At the r²SCAN+rVV10 level, the etch step ClF3(g) → ClF (near the surface, with no covalent bond to it) + F (held as an anion, near the surface but with no covalent bond to it) + F (on the site's own Si), with the surface's Si-Si parted (the first reaction of ClF3 near the Si-Si dimer bond of (*Si)2(*SiCl)SiCl) on silicon (100) surface in the 2×1 reconstruction with one chlorine atom at each end of every dimer (1.18 nm² surface cell) shows a fluorine–chlorine separation in the transition state for the bond that breaks of 2.06 Å.